Computed values

| formula | space group | case | theory | result |
|---|---|---|---|---|
| NiTa4 | #87 | - | PBEsol+DMFT | largest paramagnetic-state d-shell local moment at long times 0.129 μB; largest instantaneous d-shell moment m_inst 1.073 μB; effective mass enhancement 1.091 |
| MoWPAs3 | #8 | - | PBEsol+DMFT | largest paramagnetic-state d-shell local moment at long times 0.042 μB; largest instantaneous d-shell moment m_inst 1.737 μB; effective mass enhancement 1.046 |
| Mn2Ge | P63/mmc | - | PBEsol+DMFT | largest paramagnetic-state d-shell local moment at long times 2.662 μB; largest instantaneous d-shell moment m_inst 3.035 μB |
| Ti3Al | Pm-3n | - | PBEsol+DMFT | largest paramagnetic-state d-shell local moment at long times 0.279 μB; largest instantaneous d-shell moment m_inst 1.677 μB; effective mass enhancement 1.297 |
| CoW | Pm-3m | on the lattice of CoFe | PBEsol+DMFT | largest paramagnetic-state d-shell local moment at long times 0.328 μB; largest instantaneous d-shell moment m_inst 1.442 μB; effective mass enhancement 1.337 |
| Al2FeSc6 | #189 | - | PBEsol+DMFT | largest paramagnetic-state d-shell local moment at long times 0.209 μB; largest instantaneous d-shell moment m_inst 1.779 μB; effective mass enhancement 1.035 |
| L12 Pd3Ti | #221 | (111) in-plane biaxial strain of +1.2% | PBEsol+DMFT | largest paramagnetic-state d-shell local moment at long times 0.202 μB; largest instantaneous d-shell moment m_inst 1.603 μB; effective mass enhancement 1.223 |
| Ni2CuSrF8 | #65 | - | PBEsol+DMFT | largest paramagnetic-state d-shell local moment at long times 1.935 μB; largest instantaneous d-shell moment m_inst 1.952 μB |
| IrFe8 | I4/mmm | - | PBEsol+DMFT | largest paramagnetic-state d-shell local moment at long times 0.803 μB; largest instantaneous d-shell moment m_inst 1.997 μB; effective mass enhancement 2.031 |
| CoIr2MgC | #123 | - | PBEsol+DMFT | largest paramagnetic-state d-shell local moment at long times 0.823 μB; largest instantaneous d-shell moment m_inst 1.541 μB; effective mass enhancement 2.145 |
| Mn2N | #162 | - | PBEsol+DMFT | largest paramagnetic-state d-shell local moment at long times 2.626 μB; largest instantaneous d-shell moment m_inst 3.097 μB |
| MnZrGe | #139 | uniaxial strain ∥ [001]: +0.75% | PBEsol+DMFT | largest paramagnetic-state d-shell local moment at long times 2.086 μB; largest instantaneous d-shell moment m_inst 2.741 μB |